Simulation summary

Within r²SCAN, a near-interface Ga vacancy, SiO2 on the polar faces of GaN (5.9 Å into the GaN from interface 1 (Ga-face (0001) GaN against SiO2), site bonded to 4 N) (remark: one site in one model; a metastable level in HSE06; the defect moves or rebonds away from this site; a broken-symmetry spin state; the same calculation in HSE06 missed its lab check) is found to have a (+2/+1) charge transition level above the VBM of GaN of 0.02 eV. N at the O site near the GaN(0001) interface with Al2O3 on top (amorphous Al2O3 on GaN(0001) (Ga face), interface no. 1, 2.7 Å from the interface into the Al2O3, site with 3 Al nearest neighbours) was studied in r²SCAN (remark: one site in one model; the same calculation in HSE06 missed its lab check), where its (0/-1) charge transition level above the VBM of GaN equals 0.96 eV. Within HISS, an interstitial H atom near the interface of HfO2 with GaN(0001) (1.2 Å into the GaN from interface 1, the Ga face, (0001), of GaN against HfO2, bonded to 1 N at charge +1, bonded to 1 Ga + 1 Hf at charge -1) (remark: one site in one model; a metastable level in HSE06; includes a wider rearrangement of the stack; the H stays a proton, with its electrons on the stack's own atoms; its depth differs with its charge; the same calculation in HSE06 missed its lab check) is found to have a (0/-1) charge transition level above the VBM of GaN of 1.79 eV. the Ga vacancy-H complex in the near-interface region of coherent Al0.25Ga0.75N on (0001) GaN (4.2 Å into the Al0.25Ga0.75N from interface 1, the Ga face, (0001), of GaN against Al0.25Ga0.75N) was studied in HSE06 (remark: one site in one model; one charge is only metastable; the defect moves or rebonds away from this site; a broken-symmetry spin state; this method missed its lab check), where its (+2/+1) charge transition level above the VBM of GaN equals -0.26 eV. Within HISS, the oxygen vacancy with an added hydrogen atom near the interface of Al2SiO5 deposited on GaN(0001) (N-face (000-1) GaN/a-Al2SiO5 interface 2, 1.1 Å into the Al2SiO5) (remark: one site in one model; the passivant doesn't stay bonded at the defect; includes a wider rearrangement of the stack; its depth differs with its charge; the same calculation in HSE06 missed its lab check) is found to have a (+3/+1) charge transition level above the VBM of GaN of 2.89 eV. Within TASK, an N vacancy with added F near the interface of Si3N4 on the polar faces of GaN (3.9 Å into the GaN from interface 1, the Ga face, (0001), of GaN against Si3N4) (remark: one site in one model; the same calculation in HSE06 missed its lab check) is found to have a (+2/0) charge transition level above the VBM of GaN of 2.24 eV. an N vacancy near the pseudomorphic Al0.5Ga0.5N/GaN(0001) interface (depth 0.9 Å in GaN, interface 2 = N-polar (000-1) GaN meeting Al0.5Ga0.5N, 1 Al + 3 Ga nearest neighbours) was studied in r²SCAN (remark: one site in one model; one charge is only metastable; the same calculation in HSE06 missed its lab check), where its (+3/+1) charge transition level above the VBM of GaN equals -0.02 eV, its (+2/+1) charge transition level above the VBM of GaN equals -0.08 eV, its (+1/0) charge transition level above the VBM of GaN equals 2.54 eV and its (0/-1) charge transition level above the VBM of GaN equals 2.80 eV.